Computed values

Crystal, Space group, Case, Functional, Remark, Result
(10-10)-oriented Hf3Zr3GaSb2 surface, P-62m, thickness t = 6.5 Å, hybrid DFT (HSE06), -, density of states within about 0.2 eV of the Fermi energy 0.655 states/eV per atom
(001)-oriented Mg5In6Ga surface, Immm, thickness t = 20.2 Å, N12, doubtful, density of states within about 0.2 eV of the Fermi energy 0.394 states/eV per atom
Co3Pt2Ni4, C2/m, "(100) surface, 11.4 Å film", hybrid DFT (HSE06), "doubtful: the cells may be in different spin or electronic states, so their differences needn't come from the stated change", density of states within about 0.2 eV of the Fermi energy 0.229 states/eV per atom; spin polarization P close to the Fermi level -10.46 %; highest spin magnetic moment among all atomic sites 2.348 μ_B
Ti5O2, -, "(001) thin film, ca. 8 Å thick, outermost titanium exchanged for hafnium", HISS, -, density of states within about 0.2 eV of the Fermi energy 0.462 states/eV per atom